chromium ditelluride (CrTe2) [C2/m, No. 12], uud state
functional: r2SCAN+SOC
remark: doubtful
energy relative to the ferromagnetically initialized state: 54.99 meV per Cr atom